Ir10NbZr (C2/m) by DFT (LDA) (remark: doubtful: it includes the strain energy of another functional's geometry) => mixing enthalpy with respect to Cmmm NbIr5 and Cmmm ZrIr5 2.241 meV/atom
Nb4TaSe2S2 (C2/m), S_i^× defect, 27-atom supercell by DFT-PBEsol => DOS within ~0.4 eV of EF 0.500 states/eV per atom
Co2YGe2 (P4/nmm) by SG4 => DOS within ~0.2 eV of EF 0.771 states/eV per atom
GeSiN2O (Pc), F_O defect (next to 1 Ge and 1 Si), substitution level 1/8 by DFT-PBEsol => net μ_spin per cell 1 μB, largest local magnetic moment (spin contribution) 0.179 μB
FeZr2Si2(010) surface (C2/m), 7.7 Å slab by DFT-r2SCAN => DOS within ~0.2 eV of EF 0.596 states/eV per atom, electron spin polarization in an energy window around EF -18.07 %, largest local magnetic moment (spin contribution) 2.597 μB
Zr2VMnGe2 (P-4m2), (001) surface, 7.1 Å film by PBEsol+DMFT => theoretical band-gap energy 0.0 eV
Cu12Ca (C2/m), C_i^× defect, Ca-rich environment, 26 atoms per supercell by DFT-HSE06 (remark: doubtful: it includes the strain energy of another functional's geometry) => formation energy E_f 2.6 eV
NiZrSi (I4/mmm) by DFT-HSE06 (remark: doubtful: it includes the strain energy of another functional's geometry) => formation energy from the elements -0.9 eV per atom
Hf5K4O12 (P-3m1) by r2SCAN+D3(BJ) => theoretical largest energy gap near the Fermi level 3.797 eV, theoretical gap between the highest occupied and lowest unoccupied levels 3.797 eV
In2Pt3 (P63/mmc), Y_Pt defect, substitution level 1/24 by DFT-PBEsol => DOS within ~0.4 eV of EF 0.278 states/eV per atom
GaHf2N (R3m) by DFT-PBEsol (remark: without LO-TO splitting) => highest optical phonon frequency at Γ 545 cm⁻¹
Sn2Au3Ge2(001) surface (C2/m), 12.5 Å slab by DFT-r2SCAN (remark: doubtful) => DOS within ~0.2 eV of EF 0.416 states/eV per atom